SrAgIn (Imm2), -1.5% biaxial strain in the (001) plane
functional: MVS
electronic DOS in a window of about ±0.2 eV centered on the Fermi energy: 0.517 states/eV per atom